Within HSE06, MgFeCrO4 [P4_122] (temperature: 300) (remark: without scattering by spins) is found to have a κ_ph at 300 K along the most thermally conductive direction, from the BTE at the HSE06 level of 35.44 W/(m K), a directionally averaged lattice thermal conductivity κ_L of the isotopically pure crystal at 300 K from the HSE06 phonon BTE of 34.26 W/(m K), a κ_L along a at 300 K (HSE06, BTE) of 33.12 W/(m K), a phononic thermal conductivity κ_ph parallel to the crystallographic b axis at 300 K from the BTE at the HSE06 level of 33.12 W/(m K) and a κ_L along c at 300 K (HSE06, phonon BTE) of 35.44 W/(m K). Within HSE06, CaHgO2 [R-3m] is found to have a κ_ph at 300 K along the most thermally conductive direction, from the BTE at the HSE06 level of 18.42 W/(m K). AgCuHgGeTe4 [I-4] (temperature: 300) was studied in HSE06 (remark: k-mesh untested), where its κ_ph at 300 K along the most thermally conductive direction, from the BTE at the HSE06 level equals 1.53 W/(m K), its directionally averaged lattice thermal conductivity κ_L of the isotopically pure crystal at 300 K from the HSE06 phonon BTE equals 1.52 W/(m K), its κ_L along a at 300 K (HSE06, BTE) equals 1.53 W/(m K), its phononic thermal conductivity κ_ph parallel to the crystallographic b axis at 300 K from the BTE at the HSE06 level equals 1.53 W/(m K) and its κ_L along c at 300 K (HSE06, phonon BTE) equals 1.46 W/(m K). Within HSE06, CaO3 [Aea2] is found to have a κ_ph at 300 K along the most thermally conductive direction, from the BTE at the HSE06 level of 3.28 W/(m K).